DFT results

At the HSE06 on r²SCAN geometries level, an O atom (neighbours Ga at 1.84 Å (which has 4 O), Ga at 1.88 Å (4 O), In at 2.26 Å (6 O); 3.8 Å from the defect) at an O vacancy holding one H (charge +1; as H on metal; the missing O was bonded to 3 Ga; nearest metals Ga at 1.5 Å, Ga at 1.9 Å, Ga at 3.4 Å, Ga at 3.6 Å and Ga at 3.6 Å) in amorphous In-Ga oxide (In:Ga = 1:5) (remark: such values missed their lab check; a learned potential made the glass; includes a lasting rearrangement of the glass; the sign means little, as η is near 1) shows a ¹⁷O QCC (C_Q) of 4.21 MHz and a η_Q of 0.94.

At the r²SCAN+rVV10//rev-vdW-DF2 level, the reaction Ir(MeCp)* → Ir(cyclo[C(CH2)CHCHCHCH])* + H* on Ir(100) (remark: this method puts whole depositions too far uphill; an adsorbate's ring lies on the surface, and has nearly left its metal) shows a ΔE_rxn (species adsorbed separately) of -0.66 eV.